formula  symmetry  case  functional  remark  result
ZnSc2S4  Fd-3m  -  HSE06  -  magnetization M 0.00 μ_B/atom
Ag₂SiS₃  P2₁/c  (001) surface plane  r²SCAN  may be polar  surface energy σ 0.65 J/m²
Rb2Tl12Te7  P-3  -  HSE06  -  calculated smallest direct band-gap energy Eg,dir 1.29 eV; calculated band gap in the presence of spin-orbit coupling 0.87 eV; crystal density 7.21 g/cc; energy relative to the most stable decomposition products 5 meV/atom
ordered Hg₀.₅Zn₀.₅O  R3̄m  -  an optimally tuned hybrid (PBE-based)  -  tuned amount of Fock exchange in the short range 20.3 %; spread Ω of the Wannier function used in the optimal tuning 1.04 Å²
SrLiP  P6₃/mmc  -  PBEsol, with HSE06's band energies  -  percentage of n-type resistivity due to acoustic-phonon scattering, rounded to the nearest 5% 5 %; momentum relaxation time τm of electrons 13 fs; μe (best axis, full e–ph matrix elements) 60 cm²/Vs; magnitude of the Seebeck coefficient at an electron concentration of 10¹⁸ cm⁻³ in that model 490 uV/K; electron density-of-states effective mass (HSE06) 1.33 m₀; basal-plane electron mobility (tetragonal, trigonal or hexagonal crystal) 60 cm²/Vs
Ca₃SbN  P6₃/mmc  -  r2SCAN+rVV10  -  crystal density 3.68 g/cc; energy relative to the most stable decomposition products 24 meV/atom; cohesive energy Ec 4.16 eV/atom
SnMg₃O  Pm3̄m  (310) surface plane  r²SCAN  -  E_vac − EF 3.85 eV
WTa₃  Immm  -  r2SCAN, from the optical spectrum  -  Drude plasma frequency 6.84 eV
Ga₄HgP₄Se  R3m  -  HSE06  -  atomic volume 21.8 Å3/atom
OsAl  Pm-3m  (210) surface  r²SCAN  -  surface energy σ 2.84 J/m²
In₃CuCa₂  Cm  -  r²SCAN  -  calculated electronic band gap 0.00 eV
InNb₂C MAX phase  -  -  GGA-PBEsol  -  300 K nanowire resistivity for a square cross section 8 nm on a side 30.0 μΩ cm
Zn2MoO4(SO3)  P21  -  r²SCAN  -  calculated electronic band gap 3.51 eV
InZnGeAs₃  Cm  -  r2SCAN+rVV10  -  shear modulus of elasticity 36 GPa; elastic modulus (E) 92 GPa
Zn₃Ba₂As₂O₂  I4/mmm  -  r²SCAN  -  shear modulus of elasticity 43 GPa; elastic modulus (E) 108 GPa
CsCl-type AlRu  -  -  G0W0@r2SCAN  -  hot-electron lifetime at 2 eV (G0W0) 6.7 fs; λ_IMFP of electrons at an energy of 2 eV (G0W0) 3.5 nm; λ_IMFP of electrons at an energy of 5 eV (G0W0) 2.2 nm; G0W0 hole lifetime at 2 eV 2.1 fs; hole IMFP at 2 eV (G0W0) 0.7 nm